First-principles data

HfZr3S8 in R-3m, sheet, 3 layers; HSE12; calculated band gap: 2.10 eV
(110) tetragonal Y₄AgAl₃ surface in P4/mmm, 12.6 Å thin film; HSE; calculated band gap: 0.00 eV
(100) orthorhombic RbAgO₂ surface in Cmcm, 4.6 Å thin film; LDA; calculated band gap: 1.14 eV
Ni6Zn2Ge, (10-10) film, about 12 Å thick (on the ordered crystal's own axes), with Pt for the outermost Ni; HISS; calculated band gap: 0.00 eV
monoclinic AgAu₃Sn in C2/c; HSE; calculated band gap: 0.00 eV
CdCN2 in I-42d, (110) surface, 3.4 Å film; LDA; calculated band gap: 2.49 eV
(001) orthorhombic BaZnSe₂ surface in Pnma, 15.2 Å thin film; HSE; calculated band gap: 2.63 eV
trigonal Sr₅TaSb₃O₁₅ in P3m1; HSE; calculated band gap: 2.95 eV
hexagonal Cs₃AgO in P6₃/mmc; evGW@r²SCAN; calculated band gap: 2.46 eV
tetragonal K₄AgCl₅ in I4; HSE; calculated band gap: 4.62 eV
Cu2ZnAl2 in Pmmn, (100) surface, 6.1 Å film; HISS; calculated band gap: 0.00 eV
HfCo₆Zn₅, (010)-oriented film, ~12 Å slab cut parallel to {110} of the cubic parent structure, with In occupying the outermost Zn sites; HSE; calculated band gap: 0.00 eV
(001) tetragonal Ir₄Rh₃ surface in I4/mmm, 13.3 Å thin film; vdW-DF2; calculated band gap: 0.00 eV
tetragonal ordered AgCl₀.₅I₀.₂₅Br₀.₂₅ in I4̄; HSE; calculated band gap: 2.40 eV
Zr2AlSi2, (100) film, about 8 Å thick (on the ordered crystal's own axes), with Ga for the outermost Al; MS-PBEl; calculated band gap: 0.00 eV
(110) cubic NaCaCoH₆ surface in F4̄3m, 4.9 Å thin film; HSE; calculated band gap: 4.82 eV
monoclinic CaMg₅AlGa in C2/c; HSE03; calculated band gap: 0.00 eV
BaSrMgAs2 in Cmc21, (110) surface, 13.1 Å film; HSE; calculated band gap: 1.35 eV
ZrCo₂Ni₄, (101)-oriented film, thickness ≈ 11 Å, indices referred to the ordered cell, Pd substituted for the outermost Ni; HSE; calculated band gap: 0.00 eV
MoAl2 in Cmcm, (001) surface, 7.3 Å film; r²SCAN; calculated band gap: 0.00 eV; vs expt.: bulk MoAl2 (phase not stated): band gap = 0 eV (metallic, no gap)
BaPt₄Si₄, (100)-oriented film, thickness ≈ 13 Å, indices referred to the ordered cell, Pd substituted for the outermost Pt; r²SCAN; calculated band gap: 0.00 eV
ZnSiO3 in Pnma; GW (G₀W₀@r²SCAN); calculated band gap: 6.31 eV
(100) tetragonal TiPt₈ surface in I4/mmm, 12.4 Å thin film; HSE; calculated band gap: 0.00 eV
(010) monoclinic Ba₂AlSiP surface in P2₁/m, 17.3 Å thin film; optPBE-vdW; calculated band gap: 0.23 eV